First-principles data

a-Ti29.9Bi4.1O66 by DFT-r2SCAN (remark: a learned potential made the glass) → static dielectric constant ε0 31.2
a-Al28.2Sr9.4K7.2O55.3 by r2SCAN with HSE06's shift (remark: a learned potential made the glass) → calculated optical band gap Eg from the Tauc plot 5.01 eV, optical constant n at 633 nm 1.633
amorphous Fe77B12Ta11 by DFT-r2SCAN (remark: a learned potential made the glass) → material density 9.026 g/cm³, CN_avg 12.4, average bond length d_avg 2.565 Å, E_form 0.0748 eV atom⁻¹
amorphous B37H32C31 at 2.208 g/cm³ by r2SCAN+rVV10 (remark: a learned potential made the glass) → E-modulus 253 GPa, CN_avg 4.50, average bond length d_avg 1.640 Å, E_form 0.238 eV atom⁻¹, calculated pressure 16 GPa